Calculated properties

C at a vacancy of Au near Au on Al's site in AuAl (P21/m) (replacing one 2e Al atom whose nearest neighbor is Au at 2.59 Å, cell with β = 92°) was studied in r²SCAN (remark: not checked against measurements; may depend on the cell's size), where its formation energy relative to that of interstitial C next to a vacancy of Al, vacancy on the 2e Al site whose nearest neighbor is Au at 2.59 Å equals -0.82 eV.